First-principles data

ordered Ba0.2Sr0.8O in Immm was studied in MACE-MPA-0+D3(BJ) (machine-learned potential) (remark: without LO-TO splitting), where its highest zone-center phonon frequency equals 426 cm-1. ZrTiCrN3 in Imm2 was studied in MACE-MPA-0 (machine-learned potential) (remark: without LO-TO splitting), where its highest zone-center phonon frequency equals 497 cm-1. Within DFT-PBEsol, AlCoRu in I4mm (remark: without LO-TO splitting) is found to have a highest zone-center phonon frequency of 340 cm-1. GaIn2Sb3 in P3m1 was studied in DFT-PBEsol (remark: without LO-TO splitting), where its highest zone-center phonon frequency equals 203 cm-1. Zn2HgCd2S5 in R3m was studied in PET-MAD-S 1.6 (machine-learned potential) (remark: without LO-TO splitting), where its highest zone-center phonon frequency equals 336 cm-1. AlCuCo in I4mm was studied in PET-OMat-S (machine-learned potential) (remark: without LO-TO splitting), where its highest zone-center phonon frequency equals 312 cm-1. MoNbB4 in P6/mmm was studied in DFT-PBEsol (remark: without LO-TO splitting), where its highest zone-center phonon frequency equals 823 cm-1. Within PET-OMat-S+D3(BJ) (machine-learned potential), MoWSe2Te2 in Pm (remark: without LO-TO splitting) is found to have a highest zone-center phonon frequency of 312 cm-1.